Simulation summary

With DFT (r2SCAN), we obtain for the (10-10) facet of Au1 Bi1 (space group P6_3/mmc, no. 194) (t_film = 7.9 Å) (remark: doubtful) a density of states within about 0.2 eV of the Fermi energy of 0.295 states/eV per atom.
With DFT-PBEsol, we obtain for Ba2NiPd3P8 (space group P-4m2) a polycrystalline longitudinal sound velocity of 5.194 km s⁻¹, a polycrystalline transverse sound velocity of 2.508 km s⁻¹ and a Debye temperature (elastic) of 315.4 K.